Task: estimate the PET-OMat-S (machine-learned potential) result for the (110) surface plane of ScHf4Rh5 [P4/mmm] (4.6 Å thick film).
Answer: E_surf 1.4 J m-2

Task: estimate the DFT (LDA) result for a two-dimensional crystal of ScHfTe4 [P2/m] (thickness 1 layer).
Answer: average DOS within approximately ±0.2 eV of the Fermi level 0.363 states/eV per atom

Q: What does DFT-r2SCAN give for Rh2PdSi2 [P4/mbm]?
A: The average volume per atom is 13 Å3/atom.

Q: What does DFT-PBEsol give for the (110) surface of Ru3GeSi2 [P4/mmm] (4.2 Å film)?
A: The electron work function is 4.8 eV.

Task: estimate the optB86b-vdW result for Ba2PbZr3O9 [C2] (remark: doubtful: it includes the strain energy of another functional's geometry).
Answer: formation energy referenced to the Amm2 phases of PbZrO3 and BaZrO3 3.025 meV atom⁻¹

Task: estimate the DFT (LDA) result for a neutral Ni vacancy (site 8 of 8) in Ni31Si12 [P321] (43-atom cell, Si-rich) (remark: doubtful: it includes the strain energy of another functional's geometry).
Answer: formation energy 0.6 eV

Task: estimate the BEEF-vdW result for a neutral S vacancy (site 2 of 3) in Hf2S3Se [P21/m] (24-atom cell, from the pure elements) (remark: doubtful: it includes the strain energy of another functional's geometry).
Answer: formation energy 4.1 eV

Task: estimate the DFT (LDA) result for Sc2BiSbTe6 [Pm] (remark: doubtful).
Answer: conduction-band effective mass 0.87 m0